Calculated properties

| formula | symmetry | functional | E$_{f}$ [eV/atom] |
|---|---|---|---|
| Ni-Au-Cu-Sn compound Ni$_{4}$AuCuSn$_{2}$ | Amm2, orthorhombic | hybrid DFT (HSE06) | -0.12 |
| copper gallium aluminum oxide Cu$_{2}$GaAlO$_{4}$ | P$\bar{6}$m2, hexagonal | DFT (r2SCAN) | -1.89 |